Task: estimate the MACE-MPA-0 (machine-learned potential) result for Mo6Ta (space group R-3m) (-1% biaxial strain parallel to (0001)).
Answer: energy relative to the unstrained cell 3.801 meV/atom and mean in-plane stress, positive in tension -3.879 GPa

Task: estimate the HSE06+D3(BJ) result for V3S2 (space group I4/mmm) (at 3 GPa).
Answer: volume 12.5 Å³ per atom